Computed values

Crystal & Symmetry & Functional & Result \\
\hline
CaMgAuIn & C2/m & DFT-r2SCAN & formation energy -0.6 eV per atom \\
C$_8$H$_{21}$Cl$_2$NOPdS$_2$ & P-1, no. 2 & r2SCAN+rVV10 & mean Bader charge (Cl) -0.67 e \\
monoclinic LaO$_4$Ta & - & r2SCAN shifted to the HSE06 gap & onset of direct absorption at 1 per μm 5.22 eV; calculated onset above band gap 0.16 eV; onset of direct absorption at 10 per μm 5.51 eV; direct absorption at 589 nm 0.00 per μm; efficiency of an ideal solar cell 0.5 μm thick by direct absorption 0.0 % \\
YMgRh4In2 & P4/mmm & DFT-r2SCAN & resistivity times mean free path along worst axis 25.4 ×10⁻¹⁶ Ω m² \\
Au$_2$F$_8$Fe & P2$_1$/c, no. 14 & r2SCAN+U & formation energy -1.6 eV per atom \\
Cr$_2$GeK$_2$S$_6$ & C2/m, no. 12 & DFT-HSE06 & calculated band gap 2.2 eV \\
La$_2$S$_6$Tl$_3$Y & C2/m, no. 12 & r2SCAN+rVV10 & energy above hull 14 meV/atom; cohesive energy 4.92 eV/atom; density 5.83 g/cm³; formation energy with spin-orbit coupling -1.692 eV/atom \\
AsCa$_2$GePt$_6$ & Pmmn, no. 59 & DFT-r2SCAN & quadrupole coupling size (Ge) 35.9 MHz; highest NQR line (Ge) 5.98 MHz; field gradient Vzz (As) -2.72 ×10²¹ V/m²; field gradient's asymmetry (As) 0.19; quadrupole coupling size (As) 20.4 MHz; highest NQR line (As) 10.3 MHz \\
CdMgO$_4$Pd & Imma, no. 74 & r2SCAN shifted to the HSE06 gap & calculated onset above band gap 0.38 eV; onset of direct absorption at 10 per μm 3.41 eV; direct absorption at 589 nm 0.00 per μm; efficiency of an ideal solar cell 0.5 μm thick by direct absorption 8.2 % \\
CsNpPdSe$_3$ & Cmcm, no. 63 & r2SCAN+rVV10 & site moments (Pd) -0.33 μB; site moments (Np) 3.12 μB \\
MnPtS4 & C2/m & r2SCAN+rVV10 & net magnetic moment 0.0 μB per atom \\
C$_{10}$H$_9$ClO$_2$ & P-1, no. 2 & r2SCAN+rVV10 & bulk modulus 15 GPa \\